First-principles data

Crystal	Symmetry	System	Method	HSE06 electron injection barrier from Si [eV]	Hole barrier Φ$_{h}$ from Si at the HSE06 level [eV]	Minimum band offset relative to silicon (HSE06) [eV]
C2N2	Pbca	(100) surface, atoms: as cut, against: Si	band alignment (HSE06, as a correction to r²SCAN+rVV10)	-0.26	5.06	-0.26